* F substituting for O at the (101) twin boundary in monoclinic HfO2, most stable site, charge +1, one solute atom per 0.82 nm²: r2SCAN (remark: no finite-size charge correction) closest F-Hf separation at the solute atom 2.15 Å, closest F-O separation at the solute atom 2.39 Å, net atomic charge of the F solute (Bader) -0.81 e, atomic volume of the F solute (Voronoi) 13.6 Å3